* aqueous [CoCl(H2O)5]⁺, octahedral, quartet: B3LYP-D4/C-PCM with 12 explicit outer waters mean length of the Co–Cl bonds 2.493 Å, mean Co–O(H2O) bond length 2.145 Å, nHB donated to outer-shell waters 10, number of solute–outer water hydrogen bonds with the solute as acceptor 7
* CoCl4(OH)²⁻ (aq), trigonal bipyramidal, quintet: B3LYP-D4/C-PCM with 12 explicit outer waters mean length of the Co–Cl bonds 2.369 Å, d_avg(Co–OH) 1.864 Å, nHB donated to outer-shell waters 0.00, number of solute–outer water hydrogen bonds with the solute as acceptor 7